Computed values

With r²SCAN-D4//ωB97X-D3(BJ), we obtain for the gas-phase dissociative ionization e⁻ + TaF5(PMe3) → TaF5 + PMe3⁺ + 2 e⁻ (remark: not checked against measurements) a thermodynamic threshold energy at 0 K of 8.77 eV.
Calculations on an O atom (bonded to 1 In and 2 Ga; 3.62 Å from the defect) at an O vacancy holding two H (charge 0; as two H on metals; the missing O was bonded to 2 In and 1 Zn; nearest metals In at 2.0 Å, Zn at 2.3 Å, In at 2.4 Å, Ga at 2.8 Å and Ga at 3.4 Å) in amorphous In-Ga-Zn oxide (In:Ga:Zn = 3:2:1) with r2SCAN meta-GGA (remark: such values missed their lab check; a learned potential made the glass) yield a ¹⁷O quadrupole coupling constant (C_Q) of 5.54 MHz and an asymmetry parameter η of the electric field gradient tensor of 0.17.
With vdW-DF2, we obtain for BH3 adsorbate on the clean (111) surface of copper (adsorbed as the whole molecule, 1.14 per square nanometre) (remark: the same calculation in r2SCAN+rVV10 missed its lab check) an adsorption energy with respect to 1/2 B2H6(g) of 0.13 eV.
Calculations on heavily doped β-Ga2O3 (C2/m) in which In occupies 2.5% of the Ga positions (N_In = 9.5×10²⁰ cm⁻³) (uncharged dopants in a regular array, each next to 6 oxygen atoms, r2SCAN lattice as before doping, SOC ignored) with TASK on r²SCAN geometries (remark: not checked against measurements) yield a host-core-aligned shift of the valence band maximum (VBM) with doping of -0.008 eV, an unfolded weight at the valence band edge Ev of 99 %, an In-projected weight of the valence-band edge of 0.3 %, an energy shift of the bottom of the conduction band on doping, with the cores of the host atoms lined up of 0.006 eV, a conduction-band-edge spectral weight after doping of 100 % and an In character of the CBM of 1.8 %.
With HSE06 hybrid DFT, we obtain for interstitial-type H defect near the boundary of non-crystalline Al2O3 on non-crystalline In3GaZn2O8 (site in a-In3GaZn2O8 at 0.5 Å from interface no. 1, bound to 1 O in the +1 state and to 1 In plus 1 Zn in the -1 state) (remark: one site in one model) a net spin magnetic moment in charge state -1 of 0.00 μB, a length of the shortest bond formed by the H atom, with Zn, charge state -1 of 1.641 angstrom and an intrinsic atomic orbital charge, H atom, q = -1 of -0.32 e.
Calculations on a C_O center in α-Ga2O3 with DD-RSH-CAM (remark: the host's gap may be too wide) yield a (2+/4+) defect level above the top of the valence band of 3.58 eV, a (2+/4+) defect level below the bottom of the conduction band of 2.32 eV, a (-/2+) defect level above the top of the valence band of 3.86 eV, a (-/2+) defect level below the bottom of the conduction band of 2.04 eV, a (2-/-) defect level above the top of the valence band of 4.87 eV and a (2-/-) defect level below the bottom of the conduction band of 1.03 eV.
With HSE06 hybrid DFT, we obtain for free-standing 1T-SnS2 monolayer with Sb at the S site (remark: such sites, shapes and spins missed their lab check) a N_↑ − N_↓ (q = 0) of 1 μB, a minimum Sb–Sn distance for defect charge 0 of 2.84 angstrom, a Bader partial charge on the Sb atom, cell charge 0 of -0.01 e, a N_↑ − N_↓ (q = -1) of 0.0 μB, a minimum Sb–Sn distance for defect charge -1 of 2.82 angstrom and a Bader partial charge on the Sb atom, cell charge -1 of -0.09 e.
With ωB97M-V//ωB97X-D3(BJ), we obtain for the gas-phase dissociative ionization e⁻ + PtOBr2 → PtOBr⁺ + Br + 2 e⁻ (remark: not checked against measurements; a ground state's spin is unsure) a thermodynamic threshold energy at 0 K of 11.83 eV.
Calculations on a surface Ir atom (bonded to 9 Ir, and to C of the adsorbate; 0.1 Å above the adsorbate-free surface's top heavy atom) beside reacted AlHMe2 (split into CH3Al (on Ir), H (on Ir) and CH3 (on Ir)) on adsorbate-free Ir (111) facet (surface concentration Γ = 0.98 nm⁻²) with PBEsol ΔSCF on r²SCAN+rVV10 geometries (remark: its lab check passed, but had no case like this; other products may be lower) yield a BE(Ir 4f7/2) relative to the Fermi edge with single-line experimental calibration of 60.51 eV and an Ir 4f7/2 binding energy shift relative to the substrate peak of -0.30 eV.
With r²SCAN+rVV10, we obtain for a shorted capacitor of wurtzite Al0.67Sc0.33N (0001) between Zr(0001) electrodes (8 cation planes thick, ordered alloy with zigzag chains of the rarer cation, hcp Zr strained to fit the film, single domain) (remark: not checked against measurements; an interface reacted) a normalized out-of-plane polarization P/P_bulk in the middle of the film of 100 %.
Calculations on Rh2 cluster on Rh(111) (most favorable adsorption geometry found, cluster unreacted with the surface) with r²SCAN+rVV10 (remark: this method missed its lab check; the slab's magnetism may be an artefact; a cluster changed between flat and heaped in this method) yield an Eb = [n E_adatom/slab − E_cluster/slab − (n − 1) E_slab]/n of 0.32 eV, a ΔE for detaching one adatom to infinite separation on the surface of 0.65 eV, an E_form per atom (vs. bulk metal) of 1.30 eV and a per-atom atomization energy of the supported cluster, to free atoms and the bare surface of 4.49 eV.
Calculations on vacancy-mediated migration of gold in molybdenum nitride Mo2N (I41/amd) (substituting for Mo, as a complex with a vacant Mo site) with r2SCAN meta-GGA (remark: this method missed its lab check; the host's order may not be its lowest; the perfect host can distort, which makes this less sure; may not be converged with the cell's size) yield an extrinsic diffusion activation energy (fixed vacancy concentration) of 2.48 eV.
Calculations on La-substituted polar orthorhombic Hf0.5Zr0.5O2 with La on 6.25% of cation sites and 1.56% of the O sites vacant to compensate it (fully relaxed, one Hf15Zr15La2O63 SQS, uniform shift-across (SA) switching path through Pbcm, O passing through the cation planes) with r2SCAN meta-GGA (remark: not checked against measurements) yield an energy barrier to polarisation reversal, ΔEb of 146.6 meV per formula unit, an energy difference between the reversed and initial states at fixed dopant positions of 6.1 meV per formula unit and a ferroelectric polarization Ps along c, half of the total reversal 2P_s of 66.7 μC/cm².
Calculations on an isolated pair of neutral Mn and Zr atoms (lowest electronic state found, relative to the separate atoms) with scalar-relativistic PBE0 (remark: not checked against measurements) yield an interatomic potential at 1.2 Å of 32.15 eV, an interatomic potential at 1.3 Å of 17.65 eV, an interatomic potential at 1.4 Å of 9.131 eV, an interatomic potential at 1.5 Å of 4.433 eV, an interatomic potential at 1.6 Å of 2.117 eV and an interatomic potential at 1.8 Å of -0.168 eV.
With r²SCAN+rVV10, we obtain for Hf0.5Zr0.5O2 in the orthorhombic Pbcn structure with 12.5% Ti substitution on the cation sublattice (relaxed lattice parameters and positions (zero stress), one Hf14Zr14Ti4O64 SQS, no configurational averaging) an average effective coordination number of O of 2.8 and a mean bond distance of O to its bonded neighbours of 2.066 angstrom.
With transition-state theory on r²SCAN+rVV10, we obtain for the reaction [C4H10O3P]H* + HfI4 → [C4H10O3P]HfI3* + HI at a full inhibitor layer of butylphosphonic acid (bound by BuPO3H2 + OH* → PC4H10O3* + H2O; 3.3 per nm²) on a-HfO2 (6.7 OH/nm²) (1.19 nm² surface unit cell, gas-phase pressure of 10 Pa) (remark: not checked against measurements; one patch of a glass that a learned potential made; with estimated vibrations) an Arrhenius desorption energy E_des of the gaseous product, T = 250 °C of 0.48 eV, a log10 of the product desorption prefactor in s⁻¹ (250 °C) of 15.5 and a lg(k_des/s⁻¹) for gaseous product desorption, T = 250 °C of 10.9.
Calculations on gaseous SiCl4(NHMe2) (name: tetrachloro(dimethylamine)silicon) with r²SCAN-D4//ωB97X-D3(BJ) (remark: not checked against measurements) yield a vertical IE of 9.73 eV, an adiabatic ionization energy (cation is a weakly bound complex of fragments) of 7.74 eV, an EA (adiabatic) of 0.96 eV and a vertical detachment energy of the anion of 2.26 eV.
Calculations on a single Ru adatom at an A step (with a square microfacet) of fcc Co(111) with RPBE yield a first-neighbor distance to Co at the foot of the step of 2.46 angstrom, an adatom Bader charge at the step's foot of -0.18 e and a Hirshfeld spin moment, absolute value, at the step's foot of 1.88 μB.
With LAK on r²SCAN geometries, we obtain for an O atom (bonded to 2 In and 1 Ga; 2.79 Å from the defect) at an O vacancy holding one H (charge -1; as H on metal; the missing O was bonded to 4 In; nearest metals In at 2.0 Å, In at 2.1 Å, In at 2.2 Å, In at 2.8 Å and Ga at 3.3 Å) in amorphous In-Ga mixed oxide with a molar In-to-Ga ratio of 1:2 (remark: such values missed their lab check; a learned potential made the glass; metals trap two of the electrons, and in HSE06 such forms are almost never as stable as charge +1) a ¹⁷O quadrupole coupling constant (C_Q) of 4.21 MHz.
With r²SCAN+rVV10, we obtain for AlN(10-10) with one OH on each top Al and one H on each top N, with adsorbed HfCl4 (adsorbed as the whole molecule, 1.08 per square nanometre) (remark: the surface is metastable, as it has a lower form) a minimum Hf-O distance between adsorbate Hf and surface O of 2.23 angstrom, a min. d(H···Cl), H-bond with surface N-H as the donor of 2.53 angstrom and a largest-magnitude change in Hf-Cl bond length on adsorption (signed) of 0.191 angstrom.
Calculations on a Zn atom (bonded to 4 O; 3.94 Å from the defect) at interstitial H (charge +1; as a hydroxyl; nearest metals Zn at 2.3 Å, Zn at 2.4 Å, Ga at 2.5 Å, Zn at 2.5 Å and Zn at 2.6 Å) in amorphous Ga-Zn mixed oxide with a molar Ga-to-Zn ratio of 1:2 with r2SCAN meta-GGA (remark: such values missed their lab check; a learned potential made the glass) yield a QCC C_Q for Zn-67 of 23.2 MHz and an asymmetry parameter η of the electric field gradient tensor of 0.48.
Calculations on [Sn(C2H4NO2)(OH)3(H2O)] dissolved in water (octahedral, singlet, ligand bound by 1 amine N and 1 carboxyl O; ligand, in any protonation state: glycinate) with ωB97M-V/SMD//B3LYP-D4 with 12 explicit outer waters yield a total outer-water charge (IAO) of -0.06 e.
Calculations on a nearest-neighbor Ge_La–V_O pair in hexagonal La2O3 (P-3m1) (ground-state configuration in each charge state) with DD-r²SCAN (remark: not checked against measurements) yield a (-/+) defect level above the top of the valence band of 4.62 eV, a pressure coefficient of the (+1/-1) transition level relative to the valence band maximum of 17 meV/GPa and a pressure coefficient of the (+1/-1) transition level relative to the conduction band, as depth below the CBM of -14 meV/GPa.
With HSE06 on r²SCAN geometries, we obtain for a Zn atom (neighbours O at 1.93, 1.97 and 1.99 Å; nearest metal Zn at 2.85 Å; 1.74 Å from the defect) with the most spin in its sphere at an O vacancy (charge +1; the missing O was bonded to 2 In and 1 Zn; nearest metals Zn at 1.7 Å, In at 2.1 Å, In at 2.1 Å, Zn at 2.9 Å and Zn at 3.2 Å) in amorphous In-Zn mixed oxide with a molar In-to-Zn ratio of 1:2 (remark: a learned potential made the glass; this form is never the stable one in HSE06) a s-channel spin population in the atom's projector augmented-wave sphere of 0.036 electrons, a p contribution to the atom's net spin in its projector augmented-wave (PAW) sphere of 0.040 electrons and a d-projected spin population within the atomic PAW sphere of 0.004 electrons.
With optB88-vdW//rev-vdW-DF2, we obtain for Co(CH2CHCH2)(CO) adsorbed on the (100) face of CoSi terminated by both cobalt and silicon and already bearing 12.8 silicon adatoms per square nanometer (slab cell with a surface area of 1.17 nm²) (remark: the same calculation in rev-vdW-DF2 missed its lab check on clean surfaces) a ΔEf [Co(s), CH4(g), H2O(g), H2(g) reference] of 3.41 eV and a change in adsorbate binding energy from the clean surface (positive = weakened, negative = strengthened) of 0.29 eV.
With r²SCAN+rVV10, we obtain for gallium- and scandium-doped Pca2_1 ZrO2 with the two dopants on 3.12% and 3.12% of the cation sites respectively and 1.56% of the O sites vacant for charge compensation (zero external stress, one Zr30GaScO63 SQS supercell, one domain, index 1 for the long axis and 3 for the polar axis, pointing along P relative to fluorite) (remark: not checked against measurements) a 33 component of the piezoelectric stress tensor e of -1.39 C m⁻², a 31 component of the piezoelectric stress tensor e of -1.37 C m⁻², a 32 component of the piezoelectric stress tensor e of -1.76 C m⁻², a 15 component of the piezoelectric stress tensor e of -0.20 C m⁻² and a 24 component of the piezoelectric stress tensor e of 0.76 C m⁻².
With rev-vdW-DF2, we obtain for CCHCHCHCCHO adsorbed on Mo(111) (remark: this method missed its lab check) a formation energy E_f with respect to gaseous CH4, H2O and H2 of 4.56 eV.
Calculations on interstitial Zn in diamond cubic Si (Fd-3m) (neutral) with HSE06 (partly with r²SCAN force constants) + T-matrix and Boltzmann transport (remark: the same calculation in r2SCAN missed its lab check; from a small supercell, whose images affect the defect strongly) yield a lattice thermal conductivity at 300 K for a defect concentration of 1 × 10¹⁷ cm⁻³ of 173 W/mK, a κ_lat(300 K) at a defect concentration of 1×10¹⁸ cm⁻³ of 167 W/mK, a phonon contribution to the thermal conductivity at 300 K with 1 × 10¹⁹ defects per cm³ of 140 W/mK, a phonon thermal conductivity at 300 K and a defect density of 1 × 10²⁰ cm⁻³ of 79.7 W/mK and a lattice thermal conductivity (LTC) with 1 × 10^21 defects/cm^3 at T = 300 K of 30.3 W/mK.
With DFT (PBEsol), we obtain for Ti-site co-substituted BaTiO3 perovskite (1 Sc + 1 Ta, 8-f.u. cell) (stress-free monoclinic Cm phase, most stable ordering found, pseudocubic frame with a ≤ b ≤ c) (remark: not checked against measurements; includes local shifts around the defects) an avg. Ti polar shift ∥ a of 0.070 angstrom, an average polar displacement of Ti along b of 0.070 angstrom and an average c-axis polar displacement of titanium atoms of 0.146 angstrom.
Calculations on gaseous Ga(C4H11N)(Me)Cl2 (C4H11N has SMILES CC(C)(C)N) (from the crystal with space group P212121, 4 formula units per primitive cell, hypothetical packing copied from the Al analogue) with rev-vdW-DF2 yield a total dipole moment μ_tot of 7.00 D, a lowest harmonic frequency of 29 cm^-1, a Ga-Cl bond length (avg.) of 2.208 angstrom, a Ga-C bond length (avg.) of 1.957 angstrom and a Ga-N bond length (avg.) of 2.102 angstrom.
With DFT (PBEsol), we obtain for S replacing Si at the (011) twin boundary in C54-phase TiSi2 (1 solute atom per 1.13 nm², axes chosen with a < b < c) (remark: not checked against measurements) a Rice-Wang change in cleavage work per impurity atom (negative when embrittling), impurity at its minimum-energy site on either cleaved surface of -1.70 eV.
With ωB97M-V//r²SCAN+rVV10, we obtain for the reaction Ru(tmm)(CO)3 → Ru(tmm)(CO)2* + CO (Ru(tmm)(CO)3 = tricarbonyl(trimethylenemethane)ruthenium) at a full inhibitor layer of acetic acid (bound by AcOH + OH* → C2H3O2* + H2O; 4.1 per nm²) on a-TiO2 (4.1 OH/nm²) (in-plane cell area 1.46 nm²) (remark: not checked against measurements; one patch of a glass that a learned potential made) an adsorbed-product state energy with respect to the isolated reactants of 0.49 eV and a reaction energy between isolated reactants and isolated products of 0.65 eV.